DFT results

r2SCAN run on rhombohedral BTO, substitutional In on the Ti site finished: indium Bader net charge at a total defect charge of +1 = 1.97 e, indium Bader net charge at a total defect charge of -1 = 1.97 e
r2SCAN+rVV10 run on InF3(01-12), top In atom (originally bonded to 6 F) carrying 3 acnac (the surface has 3 F fewer; acnac = 4-iminopent-2-en-2-olate), surface area of 1.17 nm² per cell (remark: a state may be metastable; crowded by its periodic images) finished: Bader charge q of the indium atom = 2.17 e, summed ligand Bader charge = -1.61 e, outward relaxation of the In atom = 0.28 angstrom, shortest In-surface bond distance, d_min = 2.05 angstrom, number of bonds still linking the In atom to the surface = 3